First-principles data

With r²SCAN+rVV10, we obtain for the band of the antisymmetric C-H stretch of CH3 bonded to N (the lower in wavenumber of 2 such; 5 modes per cell) at the reacting site after the step B-O-H* + Hf(NMe2)4 → B-O-Hf(NMe2)3* + HNMe2 (earlier: BCl3 binds at O-H and loses Cl as HCl, then H2O replaces the grafted group's Cl with OH, releasing HCl (twice)) on (101)-oriented alpha-cristobalite SiO2 with 4.9 Q3 Si-OH surface sites per nm² (1.6 nm² cell) (remark: such values missed their lab check in r2SCAN+rVV10; the product may have lower forms) an intensity-weighted band centre (harmonic) of 2988 cm⁻¹, an anharmonicity-corrected wavenumber (Morse model) of 2859 cm⁻¹ and a harmonic freq. (deuterated, H → D) of 2211 cm⁻¹.
Calculations on a free-standing (101) film of 8 cation layers cut from non-polar orthorhombic (Pbcn) HfO2 (indexed on a 4.9 × 5.7 × 5.2 Å cell, with 2 H2O taken up on each face per 41 Å² cell) with one-shot HSE06 on r²SCAN+rVV10 orbitals and geometries (remark: not checked against measurements; sensitive to the arrangement of H; the k-mesh can miss a band edge) yield a VBM depth below the mean vacuum level of the two faces of 7.73 eV, an electron affinity E_vac − E_C (avg. of both sides) of 1.17 eV and a calculated band gap (counting any surface states) of 6.56 eV.